First-principles data

Crystal, Symmetry, Method, Remark, Formation enthalpy [eV/atom]
V2TiSb, P4_2/mmc, BEEF-vdW, -, -0.22
La2BaO2, I4/mmm, hybrid DFT (HSE06), -, -2.32
Sr3PbS4, Pmmm, GAM, doubtful: it includes the strain energy of another functional's geometry, -1.49
Ca2La2Ir, P4/mmm, r²SCAN+rVV10, -, -0.36
In5P2As3, R3m, optB88-vdW, doubtful: it includes the strain energy of another functional's geometry, -0.20
Ir4As4Te3Se, R3, TPSS, doubtful: it includes the strain energy of another functional's geometry, -0.39
TaSi, I4_1md, DFT (PBEsol), -, -0.18
Ga6Si5, R-3c, r²SCAN+D3(BJ)-ATM, -, 0.15
Ga2ZnZr, P4/mmm, DFT (r2SCAN), -, -0.53
PdCuSr2Cl8, Fmmm, DFT (r2SCAN), not the ground state, -1.75
InTl2ScCl6, R3, hybrid DFT (HSE06), -, -1.56
CaAlNi4, F-43m, PET-OMat-S (machine-learned potential), -, -0.24
Nb2Ta3TiC3, P3m1, PET-OMat-S (machine-learned potential), -, -0.59
RhTa2Zr2, I4/mmm, rev-vdW-DF2, doubtful: it includes the strain energy of another functional's geometry, -0.33
AgBC4N4, P-43m, DFT (PBEsol), -, 0.35
Al2Co3Zr, P4/mmm, r²SCAN+rVV10, -, -0.37